DFT results

With transition-state theory on ωB97M-V//r2SCAN+rVV10, we obtain for bis(ethylcyclopentadienyl)ruthenium adsorbed on a full inhibitor layer of 2,2,6,6-tetramethyl-3,5-heptanedione (enol) (bound by Hthd + OH* → C11H19O2* + H2O; 1.4 per nm²), less one molecule per cell, on a-SiO2 with a surface OH coverage of 4.1 per nm² (surface cell area 1.45 nm², p = 10 Pa) (remark: not checked against measurements; one patch of a glass that a learned potential made; the slab has a lower form; with estimated vibrations) a common logarithm of the fraction of sites occupied by the intact molecule at equilibrium at 250 °C, disregarding reactions of -4.5.